r2SCAN predicts that Al₆P₅As in C222 (uniaxial strain ∥ [010]: +2.4%) (remark: without LO-TO splitting) has a highest zone-center phonon of 455 cm-1.
PBEsol predicts that NaRbSb₂S₄ in C2 (remark: without LO-TO splitting) has a highest zone-center phonon of 320 cm-1.
MACE-MPA-0 (machine-learned potential) predicts that In5AlAs2Sb4 in P3m1 (+2% biaxial strain in the (0001) plane) (remark: without LO-TO splitting) has a highest zone-center phonon of 295 cm-1.
PBEsol gives TaOs2In in Fm-3m (remark: without LO-TO splitting) a highest zone-center phonon of 198 cm-1.
r2SCAN predicts that CsHSe in P2₁/m (remark: without LO-TO splitting) has a highest zone-center phonon of 2371 cm-1.
PBEsol gives PtV₆Si in Pm3̄ (remark: without LO-TO splitting) a highest zone-center phonon of 332 cm-1.
PBEsol predicts that MoGaO₄F in P4/nmm (P = 8 GPa) (remark: without LO-TO splitting) has a highest zone-center phonon of 1017 cm-1.
r2SCAN gives HgCd₂S₃ in P3m1 (remark: without LO-TO splitting) a highest zone-center phonon of 290 cm-1.